First-principles data

| Crystal | Symmetry | Functional | Result |
|---|---|---|---|
| FeGe2O4 | #74 | DFT-HSE06 | magnitude of the largest Fe magnetic moment within atomic spheres 3.37 μB |
| barium yttrium rhodium oxide Ba3YRh2O9 | #164 | DFT-r2SCAN | saturation magnetisation μ_0M_s 0.17 T; Fermi-level spin polarization -100 % |
| Pt8Sn intermetallic | #139 | DFT-r2SCAN | ρλ figure of merit along the worst transport axis 7.95 ×10⁻¹⁶ Ω m² |
| lanthanum yttrium phosphide La4YP5 | #87 | r²SCAN+rVV10 | real part of the dielectric constant at a wavelength of 633 nm 8.3; imaginary part of the dielectric function at 633 nm 8.4 |
| Ca2LaAg4 intermetallic | #71 | DFT-r2SCAN | g(EF) 0.59 per eV per atom |
| Ag5NiBr8 | Immm | r²SCAN+U+rVV10 | magnetization M 0.00 μ_B/atom |
| C19H3Cl9N2S2 | #2 | r²SCAN+rVV10 | E_hull 239 meV atom⁻¹; cohesive energy of the solid 5.13 eV atom⁻¹; calculated density 2.02 g cm⁻³ |
| Au7Zn2Ga2 intermetallic | #44 | DFT-r2SCAN | CIE L* 88; CIELAB red-green coordinate a* 1; CIELAB b* (+ yellow, − blue) 2; C* 3 |
| yttrium scandium copper silicide Y2ScCu4Si4 | #71 | DFT-r2SCAN | bulk modulus K 117 GPa |
| europium manganese oxide EuMn7O12 | #204 | r²SCAN+U | volume 10.3 A^3/atom |
| CaCr2(P2O7)2 | #1 | r²SCAN+U | electron effective mass me* along the a direction 1.0 m_e |
| TiAgB | P-3m1 | DFT-r2SCAN | R(450 nm) 36 %; R(550 nm) 46 %; R(633 nm) 57 %; R(650 nm) 60 % |
| ScRhZn11 intermetallic | #12 | DFT-r2SCAN | E_form -0.24 eV atom⁻¹ |
| ordered Cs0.5Rb0.5Br | #123 | DFT-HSE06 | calculated bandgap energy 5.59 eV |
| BaCa2MnCl8 | P2/m | r²SCAN+U+rVV10 shifted to the HSE06 gap | static index of refraction (electronic only) 1.70; optical dielectric constant 2.90; 589 nm refractive index 1.73; static electronic birefringence 0.026; optical birefringence at 589 nm 0.027; Abbe's number 43 |
| BaNbS3 | Pm-3m | DFT-r2SCAN | interband imaginary permittivity ε″ at 0.5 eV 1.5; interband imaginary permittivity ε″ at 0.75 eV 0.40; interband imaginary permittivity ε″ at 1 eV 0.23; interband imaginary permittivity ε″ at 1.25 eV 0.25; interband imaginary permittivity ε″ at 1.5 eV 0.43; interband imaginary permittivity ε″ at 2 eV 2.2 |
| Y6GeAs2Se3 | C2/m | DFT-r2SCAN | CIE L* 59; CIELAB red-green coordinate a* 1; CIELAB b* (+ yellow, − blue) -3; C* 3 |
| lanthanum platinum silver arsenide La2Pt4AgAs3 | #115 | DFT-r2SCAN | interband imaginary permittivity ε″ at 0.5 eV 72; interband imaginary permittivity ε″ at 0.75 eV 24; interband imaginary permittivity ε″ at 1 eV 20; interband imaginary permittivity ε″ at 1.25 eV 17; interband imaginary permittivity ε″ at 1.5 eV 16; interband imaginary permittivity ε″ at 2 eV 15 |
| niobium cobalt silicide Nb2CoSi2 | #71 | DFT-r2SCAN | nearest-neighbour bond length d(Co–Si) 2.23 Å; nearest-neighbour bond length d(Nb–Si) 2.67 Å |
| Yb2In | Pnma | DFT-r2SCAN | 5p orbital population per In atom (occupied states) 2.2; centre of gravity of the occupied In 5p states with respect to the Fermi energy -1.47 eV |
| Hg2SiTe4 | #82 | r²SCAN+rVV10 | volume 32.0 A^3/atom |
| (C4H6O2N2)(C2H2O4)·2H2O | #2 | r²SCAN+rVV10 shifted to the HSE06 gap | direct optical absorption onset E_onset at 1 μm⁻¹ 5.47 eV; calculated absorption edge offset above Eg 0.11 eV; direct optical absorption onset E_onset at 10 μm⁻¹ 5.69 eV; direct optical absorption coefficient α at λ = 589 nm 0.00 per μm; ideal PCE at 0.5 μm absorber thickness (direct transitions only) 0.0 % |
| Y5BS4 | I4/m | DFT-r2SCAN | plasma energy ħω_p 4.13 eV; square root of the mean-square Fermi velocity 7.11 ×10⁵ m/s; resistivity–mean free path product (ρλ) 20.7 ×10⁻¹⁶ Ω m²; ωp,min 3.92 eV; maximum plasma frequency 4.52 eV; resistivity–mean free path product along the best axis 17.5 ×10⁻¹⁶ Ω m² |
| Ta4Nb3Ru | P4/mmm | DFT-r2SCAN | real part of the dielectric constant at a wavelength of 633 nm -7.1; imaginary part of the dielectric function at 633 nm 21 |
| cesium copper americium bromide Cs2CuAmBr6 | #225 | r²SCAN+rVV10 | volume 33.1 A^3/atom |
| CaNiAl3 intermetallic | #62 | DFT-r2SCAN | interband imaginary permittivity ε″ at 0.5 eV 58; interband imaginary permittivity ε″ at 0.75 eV 65; interband imaginary permittivity ε″ at 1 eV 38; interband imaginary permittivity ε″ at 1.25 eV 26; interband imaginary permittivity ε″ at 1.5 eV 22; interband imaginary permittivity ε″ at 2 eV 19 |
| Sc4In3Ge | Pmm2 | DFT-r2SCAN | g(EF) 0.82 per eV per atom |
| Bi17W3O34 | P1 | r²SCAN+U | average Bader volume per Bi atom 20.3 Å³; average Bader volume per W atom 9.4 Å³; average Bader volume per O atom 14.5 Å³ |
| In2NpCl8 | C2/m | r²SCAN+rVV10 | saturation magnetisation μ_0M_s 0.11 T |
| NaBaSbSe3 | #14 | r²SCAN+rVV10 | principal component of the electric field gradient at the sodium site -1.04 ×10²¹ V/m²; electric field gradient asymmetry η at the sodium nucleus 0.76; Na quadrupolar coupling constant CQ (absolute value) 2.61 MHz; highest-frequency Na NQR line 1.42 MHz; principal component of the electric field gradient at the barium site -2.42 ×10²¹ V/m²; electric field gradient asymmetry η at the barium nucleus 0.45 |
| Ag5Zn2In2 intermetallic | #2 | DFT-r2SCAN | unscreened free-carrier plasma energy ħω_p 6.93 eV; smallest principal value of unscreened ħω_p 6.54 eV; energy of the lowest-lying plasmon 9.06 eV; localized surface plasmon resonance quality factor −ε1/ε2 at 633 nm 1.4; solar absorptance at zero transmittance 18 %; T_vis of a 10 nm film 21 % |
| C12H12F5NO4Ti | #2 | r²SCAN+rVV10 | average Bader volume per N atom 8.4 Å³; average Bader volume per H atom 6.1 Å³; average Bader volume per Ti atom 7.6 Å³; average Bader volume per C atom 7.9 Å³; average Bader volume per O atom 14.2 Å³; average Bader volume per F atom 14.9 Å³ |